Simulation summary

Crystal, Space group, System, Method, Result
Ti₂MoPtSi₄, Pm, at 4 gigapascals, PBEsol, longest center-to-vertex distance in the Si coordination polyhedron 2.800 angstrom; relative change in volume ΔV/V_0 -2.363 %
Co₂GeSi, P2₁, under biaxial strain of -2.4% in the (100) plane, PBE, longest center-to-vertex distance in the Si coordination polyhedron 2.858 angstrom; ε_zz (z normal to the (100) plane) 2.406 %
orthorhombic magnesium silicon nitride, -, under biaxial strain of -1.2% in the (010) plane, PBEsol, longest center-to-vertex distance in the Si coordination polyhedron 1.756 angstrom; ε_zz (z normal to the (010) plane) 1.097 %
Ti₃VSi₄, Pmmm, +2.4% [100] uniaxial strain, PBEsol, longest center-to-vertex distance in the Si coordination polyhedron 2.811 angstrom; average lateral strain -0.907 %